DFT results

Formula  Functional  Remark  log10 P_rxn (per collision, T = 100 °C, high-pressure limit)  log10 P_rxn (per collision, T = 200 °C, high-pressure limit)  log10 P_rxn (per collision, T = 300 °C, high-pressure limit)  log10 P_rxn (per collision, T = 400 °C, high-pressure limit)
gas-phase insertion Ti(N(CH3)2)2Cl2 + SiF2 → Ti(N(CH3)2)2(SiClF2)Cl  transition-state theory with Eckart tunneling on ωB97M-V//ωB97X-D3(BJ)  this method missed its lab check on rates; a lower saddle may exist; overstated, as the saddle lies below the reactants; may be far slower at low pressure  -4.0  -4.4  -4.7  -4.9